## a-In–Ga–Zn–O with cation ratio In:Ga:Zn = 2:2:1, O atom (bonded to 1 In and 3 Ga; to 3 Ga without the defect; 3.69 Å from the defect) at interstitial H (charge -1; as H on metal; nearest metals Ga at 1.6 Å, In at 1.9 Å, Ga at 2.7 Å, Zn at 3.1 Å and Ga at 3.2 Å)
HSE06 on r²SCAN geometries results
remark: such values missed their lab check; a learned potential made the glass; usually not the lowest form at this charge
NQCC C_Q for ¹⁷O: 2.24 MHz